{"compound": "(10-10) V2W7 surface", "space_group": "P-3m1, No. 164", "system": "11.4 Å film", "method": "HSE06 hybrid DFT", "remark": "doubtful: it includes the strain energy of another functional's geometry", "surface energy [J m-2]": 3.85}
{"compound": "(0001) Co3Si2 surface", "space_group": "P-3m1, No. 164", "system": "9.3 Å film", "method": "HISS", "remark": "doubtful: it includes the strain energy of another functional's geometry", "surface energy [J m-2]": 2.35}
{"compound": "MnPt5", "space_group": "Cmmm", "system": "(100) surface, 7.7 Å film", "method": "HSE06 hybrid DFT", "remark": "doubtful: it includes the strain energy of another functional's geometry", "surface energy [J m-2]": 2.08}
{"compound": "(101) Ti2V2Ir surface", "space_group": "I4/mmm, No. 139", "system": "11.9 Å film", "method": "r2SCAN meta-GGA", "surface energy [J m-2]": 2.63}
{"compound": "(100) Pt4CuGa surface", "space_group": "C2/m, No. 12", "system": "22.0 Å film", "method": "HSE06 hybrid DFT", "remark": "doubtful: it includes the strain energy of another functional's geometry", "surface energy [J m-2]": 1.81}
{"compound": "Ta3Al2", "space_group": "P4/mbm", "system": "(100) surface, 6.9 Å film", "method": "DFT (PBEsol)", "surface energy [J m-2]": 2.84}
{"compound": "(110) Sc5Co4Ga surface", "space_group": "P4/mmm, No. 123", "system": "8.8 Å film", "method": "r2SCAN meta-GGA", "surface energy [J m-2]": 1.73}
{"compound": "ScInS2", "space_group": "P63/mmc", "system": "(11-20) surface, 3.7 Å film", "method": "AM05", "remark": "doubtful: it includes the strain energy of another functional's geometry", "surface energy [J m-2]": 0.45}
{"compound": "(11-20) ordered Cd0.75Zn0.25S0.25Te0.75 surface", "space_group": "R3m, No. 160", "system": "11.0 Å film", "method": "DFT-LDA", "remark": "doubtful: it includes the strain energy of another functional's geometry", "surface energy [J m-2]": 0.37}
{"compound": "RuAsSe", "space_group": "P21", "system": "(100) surface, 11.2 Å film", "method": "HSE06 hybrid DFT", "remark": "doubtful: it includes the strain energy of another functional's geometry", "surface energy [J m-2]": 1.00}
{"compound": "(100) Sc2MoSi2 surface", "space_group": "P4/mbm, No. 127", "system": "13.3 Å film", "method": "DFT-LDA", "remark": "doubtful: it includes the strain energy of another functional's geometry", "surface energy [J m-2]": 2.52}
{"compound": "Ca2H3Br", "space_group": "P-3m1", "system": "(11-20) surface, 11.6 Å film", "method": "HSE06 hybrid DFT", "surface energy [J m-2]": 0.49}
{"compound": "(010) ordered Cd0.2Hg0.8Se0.2Te0.8 surface", "space_group": "Imm2, No. 44", "system": "4.6 Å film", "method": "DFT (PBEsol)", "surface energy [J m-2]": 0.16}
{"compound": "(010) Hf2Co2Zn surface", "space_group": "Immm, No. 71", "system": "10.3 Å film", "method": "HSE12", "remark": "doubtful: it includes the strain energy of another functional's geometry", "surface energy [J m-2]": 2.09}
{"compound": "NiTi", "space_group": "P21/m", "system": "(100) surface, 5.6 Å film", "method": "r2SCAN meta-GGA", "remark": "doubtful: it includes the strain energy of another functional's geometry", "surface energy [J m-2]": 2.28}
{"compound": "(10-10) ScPd6Sn2 surface", "space_group": "P-62m, No. 189", "system": "6.5 Å film", "method": "r2SCAN meta-GGA", "surface energy [J m-2]": 1.19}